Computed values

## SiH4* + Cl* -> SiH3* + HCl* on Si/Ti-terminated Ti5Si3 (0001)
harmonic transition-state theory on r2SCAN+rVV10//rev-vdW-DF2 results
remark: the same calculation in rev-vdW-DF2 missed its lab check on barriers; run without spin, with rev-vdW-DF2's change with spin added; the program warned about an electronic state
log10 of the forward rate constant in s⁻¹ (200 °C, per site at unit coverages): -20.6
log10 of the forward rate constant in s⁻¹ (300 °C, per site at unit coverages): -14.5
log10 of the forward rate constant in s⁻¹ (400 °C, per site at unit coverages): -10.1
log10 of the backward rate constant in s⁻¹ (300 °C, per site at unit coverages): 8.5

## Al substituting for Cu at the metastable form of the coincidence interface of Al-terminated θ-CuAl2(001) with N-terminated WC-type TaN(0001), antisite areal density 1/1.08 nm⁻², 3:15 coincidence-site supercell, twisted by 15°, with 0.1% and -3.7% strain on TaN
RPBE results
remark: the same calculation in r2SCAN missed its lab check; an idealized interface, with no sites tried inside the TaN; the clean interface may be only metastable; a lower structure may exist; the fracture surfaces are metastable; the conductor would break within itself first
Rice-Wang change in the work of separation per antisite atom (negative if embrittling) (antisite atom on the CuAl2 fracture surface): -0.01 eV

## pristine AlN (10-10) facet, O atom (bonded to Mo) of intact adsorbed MoO2Cl2, surface concentration Γ = 1.08 nm⁻²
r2SCAN on r2SCAN+rVV10 geometries results
remark: partly dissociated, with a bond stretched by over 18%; at best metastable, as a reacted form is lower
Bader charge of O (ground state): -0.73 e

## organosilicate glass (SiCOH) with two methyl groups to three Si (modelled as Si27C18O45H54), reaction Si-O + CH3OH → Si-OCH3 + H-O of one molecule with one Si-O bond, at one 1.62 Å bond picked as typical, with the attacked Si bonded to 4 O, and the leaving O to 2 Si at an angle of 139° to the bond, in the product
r2SCAN+rVV10 results
remark: the glass is a bond-switching model
distance from the attacked Si to the leaving O: 3.59 Å
distance from the attacked Si to the molecule's O: 1.63 Å
distance from the molecule's O to the transferred H: 1.72 Å
distance from the leaving O to the transferred H: 0.98 Å

## Ta-terminated rock-salt TaN(111) barrier layer of 15 atomic planes between fcc Rh(111) leads, bottom layer first, near-coincidence cell with 4, 3 and 4 surface unit cells, strain no more than 0.1%, twist angles between neighbouring crystals' close-packed directions θ_1 = 30°, θ_2 = 30°, leads mutually twinned
LAK + Landauer transport results
remark: the same calculation in r2SCAN missed its lab check on sharp joins of pure metals; an idealized interface; a lower structure may exist
specific resistance: 1.94 fΩ m²
mean electron reflection probability: 81.2 %
Landauer conductance per area: 0.4180 ×10¹⁵ S/m²

## amorphous Al2O3 surface with an OH density of 7.2 nm⁻², butylamine adsorbed, 1.11 nm² surface unit cell, gas-phase pressure of 10 Pa
transition-state theory on rev-vdW-DF2//r2SCAN+rVV10 results
remark: not checked against measurements; one patch of a glass that a learned potential made; the slab has a lower form
log10 of the equilibrium fractional coverage by the intact molecule, ignoring reactions (250 °C): -0.3

## adsorbed layer of CH3C on Al-terminated RuAl(100), simulation cell of 1.07 nm² in the surface plane
rev-vdW-DF2 results
work function (7.4 per nm²): 3.63 eV
mean Bader charge per adsorbate (7.4 per nm²): -1.73 e
work function (8.4 per nm²): 3.53 eV
mean Bader charge per adsorbate (8.4 per nm²): -1.77 e

## c-[CH2CH2CH2CH2CH2CH2] adsorbed on Mo3Si(110) with Si termination
r2SCAN+rVV10//rev-vdW-DF2 results
remark: the same calculation in rev-vdW-DF2 missed its lab check
adsorption energy (negative if bound): -0.56 eV
formation energy (against CH4(g) and H2(g)): 3.78 eV

## the reaction TiBr2* + H* → TiBr* + HBr* on Si-terminated C49-TiSi2(021) (axes a < c < b)
rev-vdW-DF2 results
remark: this method puts whole depositions too far uphill
reaction energy (each species adsorbed separately): 1.43 eV

## an isolated pair of neutral Cl and Ir atoms, lowest electronic state found, relative to the separate atoms
scalar-relativistic r2SCAN results
remark: not checked against measurements; lacks spin-orbit coupling, which matters here
interaction energy (1 Å apart): 130.3 eV
interaction energy (1.1 Å apart): 79.40 eV
interaction energy (1.2 Å apart): 48.21 eV
interaction energy (1.3 Å apart): 28.62 eV
interaction energy (1.4 Å apart): 16.12 eV
interaction energy (1.5 Å apart): 8.126 eV

## TiN(001)/amorphous HfO2/TiN(001) with an excess of 5.2 O atoms nm⁻², Hf atom (bonded to 6 O at 2.05 to 2.19 Å; 3.0 Å from the defect's centre; 2.9 Å into the amorphous HfO2 from the electrode's outer plane) at an N vacancy (in the electrode's outer plane) in a stack
LAK ΔSCF on r2SCAN geometries results
remark: atoms' shifts narrowly missed their lab check; one small model of the interface; the stack has a lower, rebuilt form; atoms move off their sites; the frozen core made Hf's shifts 21% too large in test molecules
core-level Hf 4f binding-energy shift (relative to the same atom without the defect): -0.05 eV

## MgO in Fm-3m, Rh on Mg's site, charge +1, no free-carrier scattering, 1e20 defects/cm³
PBEsol (partly with r2SCAN force constants) + T-matrix and Boltzmann transport results
remark: the same calculation in r2SCAN missed its lab check on dopants that give free carriers
lattice thermal conductivity at 300 K (with only the defect's mass change): 44.4 W/(m K)